Computed values

formula	case	functional	remark	quadrupole coupling C_Q of ⁷¹Ga [MHz]
indium gallium oxide (amorphous, 1 In per 2 Ga)	Ga atom (bonded to 5 O at 1.84 to 2.20 Å), sample 4, generated by quenching, no defect introduced	HSE06 on r2SCAN geometries	such values missed their lab check; a learned potential made the glass	18.2
gallium zinc oxide (amorphous, 2 Ga per 1 Zn)	Ga atom (bonded to 4 O; 3.05 Å from the defect) at an O vacancy (charge +2; the missing O was bonded to 2 Ga and 1 Zn; nearest metals Zn at 2.6 Å, Zn at 3.0 Å, Ga at 3.1 Å, Ga at 3.2 Å and Ga at 3.6 Å)	LAK on r2SCAN geometries	such values missed their lab check; a learned potential made the glass	32.9